Computed values

[PBEsol] Fe8Co2SnSi (No. 139): total magnetic moment per atom = 1.59 μ_B/atom
[vdW-DF-cx] SrMgPt2Si2 (P-3m1): formation energy per atom = -0.87 eV atom⁻¹
[SevenNet-l3i5+D3(BJ) (machine-learned potential)] Na2SrOsO6 (No. 225): average volume per atom = 15.5 Å³ per atom
[r2SCAN-L] Mo3Ir2Cu3 (Amm2) (remark: doubtful: it includes the strain energy of another functional's geometry): formation energy per atom = 0.15 eV atom⁻¹
[PBEsol] HfZrGe2O8 (No. 119), +3% (100) biaxial strain, out-of-plane dimension fixed: calculated E_gap = 3.72 eV
[r2SCAN] InGa4P2As3 (R3m), -2.4% biaxial strain in the (0001) plane (remark: without LO-TO splitting): highest phonon wavenumber at q = 0 (without LO–TO splitting) = 384 cm^-1
[r2SCAN] K2BaTa2O7 (No. 139), at 8 GPa: lowest optical phonon frequency at Γ (imaginary shown as negative) = 73.94 cm^-1
[PBEsol] MgPb4Se5 (No. 71): formation energy per atom = -0.65 eV atom⁻¹
[MACE-MPA-0 (machine-learned potential)] Sc2Mn2Al (No. 71): bulk modulus = 86 GPa
[LDA] D022 MoNi3: DOS within ~0.2 eV of EF = 0.760 states/eV per atom, ⟨vF⟩ = 3.085 10⁵ m/s
[r2SCAN] Ca2MgSe3 (No. 164): mass per unit volume = 3.903 g/cm³, average nearest-neighbor distance ⟨dNN⟩ = 2.867 angstrom, lattice parameter along the a axis = 4.089 angstrom, unit-cell edge length c = 10.03 angstrom, avg. NN distance at the Se site (6 neighbors) = 2.894 angstrom
[r2SCAN] Zr3SSeTe4 (No. 156), +1% equibiaxial strain in (0001): DOS within ~0.2 eV of EF = 0.131 states/eV per atom
[PBEsol] Nb2ZnGa5 (No. 65), same cell size and shape as Hf2ZnGa5: DOS within ~0.2 eV of EF = 0.292 states/eV per atom
[PET-OMAD-S (machine-learned potential)] Au2AgIn2Sn (No. 115): G_Hill = 7.27 GPa, Young's modulus E in the Hill approximation = 21.12 GPa, elastic tensor component C11 = 91.59 GPa, elastic tensor component C12 = 62.62 GPa, elastic tensor component C13 = 67.45 GPa, elastic tensor component C33 = 87.97 GPa
[r2SCAN] K2AlF5 (P4/mmm): formation energy per atom = -3.54 eV atom⁻¹
[MACE-MPA-0+D3(BJ) (machine-learned potential)] Zr2TiS3H3Br3 (No. 8): lowest optical phonon frequency at Γ (imaginary shown as negative) = 113.5 cm^-1
[HSE12s] K4H4TeSSe2 (No. 8) (remark: without LO-TO splitting): highest phonon wavenumber at q = 0 (without LO–TO splitting) = 2689 cm^-1
[BLYP] Sc6AsPS4 (No. 12): DOS within ~0.4 eV of EF = 0.481 states/eV per atom
[PBEsol] Ru5Ge (P-3m1) (remark: doubtful: the cell is unstable against strain in DFT): elastic tensor component C11 = 390.6 GPa, elastic tensor component C12 = 346.1 GPa, elastic tensor component C13 = 147.5 GPa, elastic tensor component C33 = 505.3 GPa, elastic tensor component C44 = 29.29 GPa
[r2SCAN] YNbP2 (No. 166): mass per unit volume = 5.334 g/cm³, average nearest-neighbor distance ⟨dNN⟩ = 2.625 angstrom, lattice parameter along the a axis = 3.751 angstrom, unit-cell edge length c = 18.69 angstrom, avg. NN distance at the Nb site (6 neighbors) = 2.579 angstrom
[vdW-DF3-opt1] cubic indium mononitride, -1.2% equibiaxial strain in (001): strain energy per atom = 2.004 meV/atom, average in-plane stress (tensile positive) = -1.621 GPa
[rev-vdW-DF2] Pb4CGe3 (No. 115): calculated E_gap = 0.00 eV
[HSE06] ordered In0.75Ga0.25N (No. 215): calculated E_gap = 0.96 eV
[MACE-MPA-0 (machine-learned potential)] LiCaIrH6 (No. 216): lowest optical phonon frequency at Γ (imaginary shown as negative) = 138.8 cm^-1